DFT results

tetragonal TaPb₂O₄ (I4/mmm, no. 139), pressurized to 2 GPa | HSE12 | calculated VBM–CBM gap 0.00 eV
tetragonal Sn₂SrBaN₄ (I-4, no. 82), +1% uniaxial strain parallel to [110] | HSE06 | calculated VBM–CBM gap 2.26 eV
monoclinic Ag₂BaSiSe₃S (Cm, no. 8) | PBEsol | calculated VBM–CBM gap 0.33 eV
rhombohedral PbPtF₆ (R-3, no. 148) | LDA | calculated VBM–CBM gap 1.96 eV
Rb2TeBr4 (I4/mmm), on the lattice of Rb2SeBr4 | PBEsol | calculated VBM–CBM gap 1.67 eV
tetragonal Zn₃PdRh₂ (P4/mmm, no. 123), (100)-plane biaxial strain: +1% | HSE06 | calculated VBM–CBM gap 0.00 eV
rhombohedral Ti₂Pt₂GePb (R3m, no. 160) | rSCAN | calculated VBM–CBM gap 0.84 eV
rhombohedral Mg₅Se₂Te₃ (R3m, no. 160) | PBEsol | calculated VBM–CBM gap 1.71 eV
hexagonal zirconium diselenide (ZrSe₂) (P6₃mc, no. 186), using the TiSe₂ cell parameters | rVV10 | calculated VBM–CBM gap 0.00 eV [measured: unstrained ZrSe2 (C6 (CdI2 type), P-3m1): optical gap = 1.2 eV (298 K)]
monoclinic aluminum sulfide (Al₂S₃) (C2/m, no. 12) | HSE06 | calculated VBM–CBM gap 2.48 eV [measured: Al2S3 (wurtzite): band gap = 4.1 eV (298 K)]
rhombohedral ZrBi₂SrO₆ (R3, no. 146), pressurized to 8 GPa | HSE06 | calculated VBM–CBM gap 4.11 eV
rhombohedral SnMgSe₃ (R-3, no. 148) | N12-SX | calculated VBM–CBM gap 0.95 eV